First-principles data

- TlPuVCl$_{6}$ in P$\bar{3}$1c, #163: r²SCAN+U calculated VBM–CBM gap 1.51 eV
- Na$_{2}$TlPuO$_{6}$ in P2$_{1}$/c, #14: DFT-HSE06 calculated direct band gap 2.68 eV
- Ba$_{2}$InO$_{3}$Br in P4/nmm, #129: r²SCAN shifted to the HSE06 gap E$_{onset}$ (direct absorption, α = 1/μm) 3.85 eV, calculated offset of the absorption onset above the band gap 0.59 eV, E$_{onset}$ (direct absorption, α = 10/μm) 4.54 eV, optical absorption coefficient for vertical transitions at a wavelength of 589 nm 0.00 per μm, ideal solar cell efficiency for a 0.5 μm thick absorber with direct absorption only 0.1 %
- Ce$_{4}$SiBr$_{6}$ in Pbam, #55: r²SCAN+U occupation n_4p per Br atom 5.3, centre of gravity of the occupied Br 4p states with respect to the Fermi energy -4.88 eV
- Au$_{6}$Zn$_{2}$In in C2/m, #12: DFT-r2SCAN real relative permittivity (n² − k²) at 633 nm -16, ε$_{2}$ at 633 nm 16
- C$_{2}$H$_{7}$GdO$_{8}$S in P$\bar{1}$, #2: r²SCAN+rVV10 mean-field critical temperature 0.74 K, asymptotic Curie temperature 0.73 K
- Ca$_{2}$IrZn in Amm2, #38, 193Ir Mössbauer spectroscopy: DFT-r2SCAN iridium isomer shift referenced to metallic iridium 1.62 mm/s
- Sr$_{4}$SbAsN in Cmcm, #63: r²SCAN+rVV10 ħω_p 2.17 eV, rms band velocity at the Fermi level 3.40 ×10⁵ m/s, resistivity–mean free path product (ρλ) 37.4 ×10⁻¹⁶ Ω m², minimum unscreened plasma frequency 1.44 eV, largest principal plasma frequency 2.47 eV, resistivity–mean free path product along the best axis 29.5 ×10⁻¹⁶ Ω m²